First-principles data

MgGa2Bi2Se (P63/mmc)
functional: rev-vdW-DF2
magnetic moment: 0.00 μB/atom

BiTe2Se (Cmcm)
functional: r2SCAN+rVV10
magnetic moment: 0.00 μB/atom